Computed values

When NdGeBO5 in P21/c is calculated with DFT (r2SCAN), the average electron effective mass is 0.53 m₀.
We ran r²SCAN+rVV10 on ordered Cs0.5Rb0.5GaCl4 in R-3 and found that its average electron effective mass is 0.61 m₀.
When MnK2Cl2F4 in I4/mmm is calculated with r²SCAN+U, the average electron effective mass is 2.00 m₀.
We ran r²SCAN+U+rVV10 on Fe2CdI2Br6 in P-3 and found that its average electron effective mass is 25.00 m₀.